DFT results

Mo2S3Te (P3m1), -1% uniaxial strain along [11-20] / rVV10 (remark: doubtful: the gap is so narrow that the bands may be inverted) / conduction-band effective mass 0.65 m_0